Compound; Case; Functional; Remark; Adsorbate charge state from Bader charge analysis (net charge, electron gain negative) [e]; ΔE_vac on adsorption [eV]
β-Si3N4(0001) surface bearing 6.0 OH and 6.0 NH per nm², with adsorbed ZrCl4; coverage 0.67 per nm², intact; r2SCAN+rVV10; "the surface is metastable, as it has a lower form; a bond of the surface opens"; -0.14; 0.43